{"compound": "dissociation of adsorbed HCOOH into adsorbed HCOO and H on the Rh(111) surface precovered with 1.9 MeCp ligands per nm²", "system": "1.57 nm² cell", "method": "rev-vdW-DF2", "remark": "this method missed its lab check on clean surfaces' barriers", "forward barrier E_a,fwd, referenced to the adsorbed reactant [eV]": 0.17, "E_a of the reverse step, with the products adsorbed apart as the reference [eV]": 0.98}
{"compound": "the reaction MoO2I2* → MoO2I* + I* on Mo(110) precovered with 7.1 CH3 per nm²", "system": "1.12 nm² cell", "method": "r²SCAN+rVV10//rev-vdW-DF2", "remark": "the same calculation in rev-vdW-DF2 missed its lab check on clean surfaces' barriers; the barrier may be too high, as the path starts above the reactants' lowest state; the saddle has no imaginary mode on a rigid slab; DFT didn't follow the whole path", "forward barrier E_a,fwd, referenced to the adsorbed reactant [eV]": 0.98, "E_TS − E(gas-phase reactant) [eV]": -2.99, "transition-state energy relative to that on the clean surface, both referenced to the gas phase [eV]": 3.63}